Within PBEsol, Ba2CaRuO6 [No. 225] (remark: not the ground state) is found to have a net spin moment of 0.19 μB per atom.
Within BEEF-vdW, a neutral Ge-on-Si antisite (next to 4 Ge) in SnSiGe2 [Pm] (32-atom cell) is found to have a calculated E_LUMO − E_HOMO of 0.000 eV.
Within PBEsol, Pt_Ti in ilmenite NiTiO3 [No. 148] (1 of 8 replaced) is found to have a cell spin magnetic moment of 16 Bohr magnetons and a highest spin moment of any atom of 1.495 Bohr magnetons.
Y2MnS4 [No. 141] was studied in r2SCAN, where its highest spin moment of any atom equals 4.442 Bohr magnetons.
The (001) surface of Na3ScF6 [P21/c] (8.1 Å film) was studied in HSE06, where its electron affinity equals 0.89 eV.
In2PSb [No. 122] was studied in GAM, where its bulk modulus B equals 41 GPa.
Within r2SCAN, Pb substituting for Sn in CuSbSnS4 [Imma] (1 in 4) is found to have a density of states within about 0.4 eV of the Fermi energy of 0.303 states/eV per atom.
Cl_Se in Pb8SSe3Te4 [No. 166] (1 of 6 replaced) was studied in r2SCAN, where its lattice parameter a equals 9.018 Å, its unit-cell parameter c equals 21.67 Å, its ⟨d_NN⟩ (dopant site, 6-fold coordination) equals 3.179 Å and its per-atom volume change ΔV/V_0 equals 0.348 %.